Calculated properties

At the GGA-PBEsol level, BeAl2SiN4 (space group I-42m) shows a static dielectric constant κ of 8.9. At the r²SCAN level, Li2HfF6 (space group P-31m) (at 9 GPa) shows a static dielectric constant κ of 8.0. At the GGA-PBEsol level, Cs3RbSe2 (space group P-4m2) shows a static dielectric constant κ of 6.7. According to r²SCAN, H-type La<sub>2</sub>Si<sub>2</sub>O<sub>7</sub> (under uniaxial strain of +1.5% in the [010] direction) has a static dielectric constant κ of 14.3.